Computed values

With PBEsol, we obtain for a freestanding sheet of GaIn2Sb3Te9 (remark: doubtful: the cell and its end members may not have kept one structure) an energy of mixing from InSbTe3 and GaSbTe3 as such sheets of 0.524 meV/atom.